Within HSE06-D3(BJ)//r2SCAN+rVV10, the etch step (*Si)3Si• + C2F6(g) → (*Si)3SiF + CF3(CF2)(g) (the dangling bond taking F from C2F6) on H-Si(111) surface with each top Si atom singly terminated (1.15 nm² supercell) (remark: its k-points omit Γ, so the gap may be too wide) is found to have a calculated HOMO–LUMO gap of the thin slab before the step, including surface states of 1.49 eV, a vacuum-aligned HOMO level of the starting slab of -5.30 eV, a slab LUMO energy vs. vacuum before the reaction step of -3.80 eV, a calculated electronic gap of the thin slab model at the TS geometry, counting surface states of 1.08 eV, a calculated E_g (thin slab with surface states, after the step, any gaseous product desorbed) of 1.84 eV and a highest occupied eigenvalue of the reacted slab, referenced to the vacuum level, with no gas-phase products present of -5.50 eV. The reaction O-TaCl3(OH)* + H2O → O-TaCl2(OH)2* + HCl (co-reactant's ligand exchange; following O-H* + TaCl5 → O-TaCl4* + HCl and then O-TaCl4* + H2O → O-TaCl3(OH)* + HCl; the grafted Ta is bonded to one O and one OH of the surface) on α-cristobalite SiO2(101) with 4.9 single silanols per nm² (1.63 nm² cell) was studied in HSE06-D3(BJ)//r2SCAN+rVV10, where its calculated HOMO–LUMO gap of the thin slab before reaction (including surface states) equals 4.96 eV, its vacuum-referenced highest occupied level of the unreacted slab equals -8.69 eV, its energy of the slab's lowest unoccupied state relative to the vacuum level before reaction equals -3.73 eV, its calculated post-reaction bandgap of the thin slab with surface states included and any volatile product desorbed equals 5.25 eV, its E_HOMO (slab, vs. vacuum, after reaction, any gas product removed) equals -8.54 eV and its lowest unoccupied orbital energy of the slab on the vacuum scale after the step, once any gaseous product has left equals -3.29 eV.